DFT results

Compound, Space group, Theory, Result
clinopyroxene CaFeGe₂O₆, -, r2SCAN+U, bulk-to-shear modulus ratio 2.60; longitudinal sound velocity vL 5.98 km s⁻¹; transverse sound velocity 3.02 km s⁻¹; mean sound speed 3.38 km s⁻¹; θD 438 K; minimal lattice thermal conductivity (k_min) 1.3 W m⁻¹ K⁻¹
CsSrTiI₆, "P1, triclinic", r2SCAN+U+rVV10, local magnetic moment on Ti 0.97 μ_B
C₈H₁₂ClNO₂, "Cc, monoclinic", r2SCAN + SOC, r2SCAN band gap with spin-orbit coupling 3.35 eV
Ta₃WSe₂S₆, "Imm2, orthorhombic", r2SCAN+rVV10, ⟨V_Bader⟩(Ta) 12.8 Å³; ⟨V_Bader⟩(W) 13.6 Å³; ⟨V_Bader⟩(Se) 25.0 Å³; ⟨V_Bader⟩(S) 22.6 Å³
FeRh3Al2, P4/mmm, r2SCAN, logarithmic derivative of the magnetic moment with respect to volume 0.39; bulk modulus of elasticity 214 GPa
Sc₂TiN₃, "I4/mmm, tetragonal", r2SCAN, L* 52; CIE a* -8; CIELAB yellow-blue coordinate b* -9; C* value in CIELAB color space 13
TaNb₁₅, "Cmmm, orthorhombic", r2SCAN, theoretical band-gap energy (incl. SOC) 0.00 eV
LaPtGeSi₂, "I4mm, tetragonal", r2SCAN, E_f -0.84 eV/atom
LaIn2, Imma, r2SCAN, logarithmic derivative of the magnetic moment with respect to volume 0.27; bulk modulus of elasticity 56.7 GPa
Sr₃Rh₇Ga₂, "R-3m, rhombohedral", r2SCAN, L* 84; CIE a* 0.00; CIELAB yellow-blue coordinate b* 5; C* value in CIELAB color space 5
La₂Pd₂GeAs, "P-6m2, hexagonal", r2SCAN, spectral reflectance R(λ) at 450 nm 37 %; spectral reflectance R(λ) at 550 nm 35 %; spectral reflectance R(λ) at 633 nm 44 %; spectral reflectance R(λ) at 650 nm 45 %
K4BiPu3O12, I4/mmm, r2SCAN, distance between the nearest plutonium and oxygen atoms 1.98 Å; distance between the nearest bismuth and oxygen atoms 2.28 Å; distance between the nearest potassium and oxygen atoms 3.04 Å